HSE06 ΔSCF on r²SCAN+rVV10 geometries run on clean (111) surface of Cu2O, surface Cu atom (bonded to O, and to N of the adsorbate; 0.3 Å below the adsorbate-free surface's top heavy atom) beside intact adsorbed SiMe2(NMe2)2, adsorption density 0.81 nm⁻² (remark: its lab check passed, but had no case like this; another termination may be more stable; the surface is metastable, as it has a lower form; its calibration, in a metal, may not carry over; less sure for a transition metal in a compound) finished: Cu 2p3/2 binding energy (referenced to the vacuum level of the adsorbate-free surface, calibrated to one measured line) = 937.80 eV
r²SCAN ΔSCF on r²SCAN+rVV10 geometries run on bare Cu(111), surface Cu atom (bonded to 9 Cu, and to Zn of the adsorbate; 0.1 Å above the adsorbate-free surface's top heavy atom; one of 2 alike) beside intact adsorbed ZnEt2, coverage 0.67 per nm² (remark: its lab check passed, but had no case like this; at best metastable, as a reacted form is lower) finished: Cu 2p3/2 core-level binding energy relative to E_F (calibrated against one experimental peak) = 932.69 eV, Cu 2p3/2 chemical shift referenced to the substrate's own Cu 2p3/2 line = -0.11 eV, Cu 2p3/2 core-level shift excluding final-state screening, relative to the same line of the substrate = -0.14 eV, relaxation contribution to the Cu 2p3/2 chemical shift with respect to the substrate peak = 0.03 eV